Calculated properties

CHF3 on fluorinated α-Al2O3(0001), bridging F density 15.3 × 10¹⁴ cm⁻², non-dissociative adsorption, θ = 0.73 nm⁻² by r²SCAN+rVV10 -> shortest nonbonded distance from H of the adsorbed species to F of the substrate surface 2.44 Å, largest change in d(C–F) from the free to the adsorbed molecule 0.004 Å, largest change in d(C–H) from the free to the adsorbed molecule -0.002 Å
gas-phase reaction TiCp2Me2 + NH3 → TiCpMe2(NH2) + CpH by ωB97M-V//PBE0-D3(BJ) (remark: not checked against measurements) -> ΔH(298 K) of reaction 69.1 kJ/mol, Gibbs energy change on reaction at 298 K and 1 bar 52 kJ/mol, Gibbs energy change on reaction at 500 K and 1 bar 39 kJ/mol, Gibbs energy change on reaction at 700 K and 1 bar 27 kJ/mol
amorphous WO3 with 4.1 OH/nm² (model of the native oxide on W), reaction O-H* + Ru(acac)3 → O-Ru(acac)2* + Hacac (Ru(acac)3 = tris(acetylacetonato)ruthenium), lateral cell area 1.46 nm², under 10 Pa of gas by transition-state theory on optB88-vdW//r²SCAN+rVV10 (remark: r2SCAN+rVV10 missed its lab check on sticking probabilities; a higher saddle may lie on the way; an unconfirmed saddle; one patch of a glass that a learned potential made) -> kB T² d ln k/dT for the reaction from the adsorbed state at 250 °C 0.83 eV, log10(k/s⁻¹) from the adsorbed state at 250 °C 4.2, log10 of the reactive uptake coefficient at 250 °C -0.1
clean Ru(0001), Ru atom (bonded to 10 C) of intact adsorbed Ru(EtCp)2, areal coverage of 0.99 per square nanometer by r²SCAN ΔSCF on r²SCAN+rVV10 geometries (remark: its lab check passed, but had no case like this; at best metastable, as a reacted form is lower; a charge-transfer final state, so the main line may lie higher; less sure for a transition metal in a compound) -> Ru 3d5/2 binding energy (referenced to the Fermi level, calibrated to one measured line) 280.43 eV, Ru 3d5/2 chemical shift referenced to the substrate's own Ru 3d5/2 line 0.43 eV, final-state term of ΔEB(Ru 3d5/2) relative to the substrate peak 0.90 eV
amorphous In-Zn-O with In:Zn = 1:1, O atom (bonded to 1 In and 3 Zn; 3.92 Å from the defect) at an O vacancy holding one H (charge -1; as H on metal; the missing O was bonded to 3 In and 1 Zn; nearest metals In at 1.7 Å, In at 2.3 Å, In at 2.5 Å, In at 2.5 Å and Zn at 3.5 Å) by r2SCAN meta-GGA (remark: not checked against measurements; a learned potential made the glass; it may ionize in a larger cell; metals trap two of the electrons, and in HSE06 such forms are almost never as stable as charge +1; without the cell's charged background, about 0.2 eV higher per unit of positive charge; with the core hole its sign may differ) -> O 1s BE shift (initial state only) vs. mean O BE of the defect-free film -0.44 eV, defect-induced initial-state shift in the O 1s binding energy of the same atom -0.05 eV
tetragonal Ta2La3N6 [#139], cell and coordinates from the r²SCAN meta-GGA by LAK + Boltzmann transport with a constant mean free path (remark: the same calculation in r2SCAN missed its lab check; so anisotropic that a polycrystal's value can lie far from the mean; numerically unsure, as it hardly conducts in one direction) -> ordinary RH (B ∥ a, B → 0, 295 K) -31.0 ×10⁻¹⁰ m³/C, RH (ordinary, B → 0, B ∥ c, T = 295 K, negative if electron-like) -13.2 ×10⁻¹⁰ m³/C, orientationally averaged weak-field ordinary Hall coefficient at 295 K -25.1 ×10⁻¹⁰ m³/C
clean Cu(111), ordered monolayer of the thiol C12H10S (R-SH → RS* + ½ H2, R = biphenyl-4-yl), 4.55 × 10¹⁴ molecules/cm², 2 per cell by optB88-vdW on rev-vdW-DF2 geometries (remark: this kind of calculation missed its lab check; without the metal adatoms that real thiolates bind; such changes were mostly too negative; noisy by about 0.05 eV) -> overlayer-induced change in work function ΔW -1.31 eV
orthorhombic CoWB [#62], crystal structure from r2SCAN, cell edges b, a, c in order of increasing length by r²SCAN + Boltzmann transport with a constant relaxation time (remark: this method missed its lab check on Hall coefficients for a constant mean free path) -> ordinary RH (B ∥ a, B → 0, 295 K) 6.55 ×10⁻¹⁰ m³/C, ordinary RH at 295 K (H ∥ b, low-field limit, negative if electron-like) 9.09 ×10⁻¹⁰ m³/C, RH (ordinary, B → 0, B ∥ c, T = 295 K, negative if electron-like) -15.7 ×10⁻¹⁰ m³/C, orientationally averaged weak-field ordinary Hall coefficient at 295 K -0.011 ×10⁻¹⁰ m³/C